Simulation summary

| Formula | Symmetry | Case | Functional | Remark | μe in the photovoltaic cell [cm²/(V s)] | Hole mobility in the cell [cm²/(V s)] |
|---|---|---|---|---|---|---|
| GaEr3S6 | Cmc21, #36 | light: 450, lifetime: 1, gap: G0W0, bands: semilocal | AMSET (on r²SCAN's bands) | - | 18.6 | 30.9 |
| Ca8As5Br | I-4 | - | AMSET (on r²SCAN's bands) | - | 10.2 | 29.5 |
| Zn4CdSe4S | Imm2, #44 | - | AMSET (on r²SCAN's bands) | - | 398.2 | 36.5 |
| Al2CuAsSe2 | I-4m2, #119 | - | AMSET (on r²SCAN's bands) | - | 475.2 | 58.7 |
| PbP2S6 | R3, #146 | light: sun, lifetime: 1, gap: G0W0, bands: semilocal | AMSET (on r²SCAN's bands) | - | 18.4 | 15.9 |
| w-BN | - | - | AMSET (on r²SCAN's bands) | - | 2523.3 | 698.1 |
| CaGeTe2 | Pm, #6 | - | AMSET (on r²SCAN's bands) | - | 141.3 | 99.1 |
| ullmannite-type IrSbSe | - | - | AMSET (on r²SCAN's bands) | - | 58.0 | 190.5 |
| TiGeO3 | R-3, #148 | - | AMSET (on r²SCAN+U's bands) | - | 17.6 | 113.5 |
| Cd5Te4S | P3m1, #156 | - | AMSET (on r²SCAN's bands) | - | 232.2 | 79.2 |
| HgMgS2 | Pmn21, #31 | light: 450, lifetime: 1, gap: G0W0, bands: semilocal | AMSET (on r²SCAN's bands) | - | 97.0 | 11.9 |
| Tl4SiS4 | Cc, #9 | - | AMSET (on r²SCAN's bands) | without piezoelectric scattering | 7.4 | 4.0 |
| wurtzite-stannite CdCu2SiS4 | - | - | AMSET (on r²SCAN's bands) | - | 213.1 | 21.3 |
| CdBa2As2 | Cmc21, #36 | - | AMSET (on r²SCAN's bands) | - | 149.8 | 50.4 |
| chalcopyrite CdSiAs2 | I-42d | light: sun, lifetime: 1, gap: HSE06, bands: semilocal | AMSET (on r²SCAN's bands) | - | 2395.7 | 368.0 |
| InBi2Se4I | C2/m, #12 | - | AMSET (on r²SCAN's bands) | - | 54.1 | 5.9 |
| SnLi2S3 | C2/c, #15 | - | AMSET (on r²SCAN's bands) | - | 16.0 | 14.4 |
| MoRb2S4 | Pnma, #62 | - | AMSET (on r²SCAN's bands) | - | 5.0 | 2.7 |
| anti-Ruddlesden–Popper Ca4As2O | - | - | AMSET (on r²SCAN's bands) | - | 62.3 | 21.3 |
| BiNa3O3 | I-43m, #217 | - | AMSET (on r²SCAN's bands) | - | 2.0 | 0.6 |
| GaLaTe2 | P21/m, #11 | - | AMSET (on r²SCAN's bands) | - | 58.0 | 94.1 |
| Bi3LaS6 | P21/m, #11 | - | AMSET (on r²SCAN's bands) | - | 13.2 | 8.8 |
| Tl2TeS3 | Pnma, #62 | - | AMSET (on r²SCAN's bands) | - | 17.1 | 16.6 |
| Zn5Te4Se | P3m1, #156 | - | AMSET (on r²SCAN's bands) | - | 233.7 | 118.1 |